Calculated properties

- dimolybdenum carbide (Mo2C) (P-31m): LAK electronic DOS in a window of about ±0.2 eV centered on the Fermi energy 0.614 states/eV per atom
- HfSTe (F-43m): PBEsol G_VRH 19.34 GPa, modulus of elasticity (Hill average) 49.81 GPa, stiffness matrix element C11 61.55 GPa, stiffness matrix element C12 27.87 GPa, stiffness matrix element C44 21.21 GPa, Poisson's ratio (Hill) 0.288